DFT results

Crystal, Symmetry, System, Functional, Result
PbGeO3 (lead metagermanate), R32, -, GGA-PBE, heat of formation -1.18 eV/atom
cubic perovskite BaRuO3, Pm-3m, at 4 GPa, GGA-PBEsol, lowest Γ-point phonon frequency excluding acoustic modes (imaginary reported as negative) 147.2 cm-1
ordered ZrSi0.5Ge0.5, Immm, lattice fixed to that of Ti2SiGe, r²SCAN, ⟨d_NN⟩ 2.615 Å; mean Zr-site bond distance (CN = 12) 2.801 Å
CdSnO2, P4mm, -, DFT-LDA, average volume per atom 16.2 Å³ per atom